{"compound": "(010) YF3 surface", "system": "ligand transfer F* + AlCl(CH3)2 → CH3* + AlFCl(CH3), which hands CH3 to a top Y atom (originally bonded to 8 F), 1.66 nm^2 surface supercell", "method": "r²SCAN+rVV10", "interatomic C-Y distance in the activated complex (bond made by the reaction) [Å]": 2.42, "interatomic Al-F distance in the activated complex (bond made by the reaction) [Å]": 1.78, "aluminum-carbon distance in the transition-state geometry, for the bond that breaks [Å]": 2.87, "fluorine-yttrium distance in the transition-state geometry, for the bond that breaks [Å]": 3.45, "lower bound on the imaginary-mode wavenumber of the transition state [cm⁻¹]": 84}